- face-centered cubic Mg: PBEsol density 1.782 g/cm³, mean distance to the nearest neighbour 3.176 Å, lattice constant a 4.491 Å, shortest distance from Mg to another atom 3.176 Å; vs measured: Mg (hcp, P63/mmc): density = 1.738 g/cm³ (293 K)
- HfSiO4 (F-43m), +2% biaxial strain in the (001) plane: PBE density 3.182 g/cm³, mean distance to the nearest neighbour 1.689 Å, shortest distance from Hf to its first shell of neighbours 1.943 Å, longest distance from Hf to its first shell of neighbours 1.943 Å, strain normal to the (001) plane -3.119 %; vs measured: unstrained HfSiO4 (hafnon, zircon type, I41/amd): density = 7 g/cm³
- cubic PbTiO3 (Pm-3m), started as Pm-3m: PBE density 8.082 g/cm³, mean distance to the nearest neighbour 2.146 Å, lattice constant a 3.964 Å, shortest distance from Pb to another atom 2.803 Å; vs measured: a = 3.96 Å (cubic perovskite); PbTiO3 (P4mm): density = 7.9 g/cm³ (single crystal)
- Mn3SeTe2 (Imm2): PBEsol density 4.890 g/cm³, mean distance to the nearest neighbour 2.576 Å, lattice constant a 4.298 Å, lattice constant b 12.94 Å, lattice constant c 6.093 Å, mean distance from the Mn site to its 4 nearest neighbours 2.640 Å
- calcium titanium oxide CaTiO3 (P4mm): PBE density 3.539 g/cm³, mean distance to the nearest neighbour 1.962 Å, lattice constant a 3.769 Å, lattice constant c 4.490 Å, mean distance from the Ca site to its 12 nearest neighbours 2.811 Å; vs measured: CaTiO3 (perovskite, Pnma): density = 4 g/cm³ (approximate)
- cubic BaZrO3: LDA density 6.410 g/cm³, mean distance to the nearest neighbour 2.249 Å, lattice constant a 4.153 Å, mean distance from the Ba site to its first shell of neighbours 2.937 Å; vs measured: density = 6.26 g/cm³ (pycnometry), a = 4.193 Å (cubic perovskite)
- lithium silver fluoride LiAgF2 (Pmn2_1): PBE density 4.661 g/cm³, mean distance to the nearest neighbour 1.988 Å, lattice constant a 3.143 Å, lattice constant b 6.801 Å, lattice constant c 5.093 Å, shortest distance from Ag to another atom 2.317 Å
- CsCl-type CsI (Pm-3m): r²SCAN density 4.393 g/cm³, mean distance to the nearest neighbour 3.996 Å, lattice constant a 4.614 Å, mean distance from the I site to its 8 nearest neighbours 3.996 Å; vs measured: density = 4.51 g/cm³ (298 K, unactivated), a = 4.57 Å (CsCl type, 298 K)